First-principles data

At the PBEsol level, Cd_In in InAl4P5 (I-4m2, No. 119) (substitution level 1/5) shows a substitutional energy of 1.1 eV.

According to AM05, neutral V_Mg (site 2 of 2) in CaMg6Y (P-6m2, No. 187) (48-atom simulation cell, with respect to the elemental phases) (remark: doubtful: it includes the strain energy of another functional's geometry) has a formation enthalpy of 1.1 eV.

According to r2SCAN, Ag_In in AuCu3In (C2/c, No. 15) (substitution level 1/6) has a lattice parameter a of 6.917 angstrom, a cell length b of 12.73 angstrom, a unit-cell parameter c of 4.117 angstrom, an average nearest-neighbor distance at the 13-coordinate dopant site of 2.785 angstrom and a relative variation of the volume per atom of -0.728 %.

At the r²SCAN+SOC level, Nb3Hg2 (I4/mmm, No. 139) shows a volume of 19 Å^3/atom.

According to PET-OMat-S (machine-learned potential), Ti_In (4-fold site) in In3S4 (I4_1/amd, No. 141) (substitution level 1/12) has a substitutional energy of -1.2 eV.

At the r2SCAN level, the FePt3Ni3 (11-20) surface (R3m, No. 160) (d_slab = 6.6 Å) shows an E_vac − EF of 4.7 eV.

At the PBEsol level, a neutral Zn-on-W antisite in WZn6 (Fm-3m) (28-atom cell, Zn-rich) shows a formation enthalpy of 1.3 eV.

At the r2SCAN level, FeSc2SiGe (Imm2, No. 44) shows a calculated density of 5.000 g/cm³, a mean nearest-neighbor separation of 2.506 angstrom, an average bond length from Si to its 10 closest atoms of 2.662 angstrom and an average bond length from Ge to its 10 closest atoms of 2.689 angstrom.

At the PET-OMAD-S (machine-learned potential) level, Ga6N3PAs2 (P31m) shows a bulk modulus of 98 GPa.

At the evGW0@PBEsol level, SrMgC2O6 (R-3) shows a theoretical largest gap near EF of 8.583 eV and a theoretical highest occupied to lowest unoccupied eigenvalue gap of 8.583 eV.

According to HSE06, Nb substituting for Ti in Zr5Ti2N7 (I4/mmm) (25% Nb) has a DOS within ~0.4 eV of EF of 0.322 states/eV per atom.

At the HSE06 level, the (11-20) surface of LaCoPoO6 (P312) (10.4 Å film) shows a net magnetization of 0.1 μB per atom.

According to HSE06, a (10-10)-oriented slab of Y3PSe2 (~14 Å thick ({211} of the parent cubic lattice), outermost Y replaced by Sc) has an E_vac − EF of 3.6 eV.

At the PET-OMat-S+D3(BJ) (machine-learned potential) level, In3As2P (Cmc2_1, No. 36) shows a ΔEf of -0.2 eV/atom.

According to HSE06, the YPtPdIn (1 1 0) surface (F-43m, No. 216) (d_slab = 11.8 Å) has a theoretical band gap Eg of 0.0 eV.

At the HSE06 level, Sr2CuAsO (P2_1/m, No. 11) shows a bulk modulus of 61 GPa.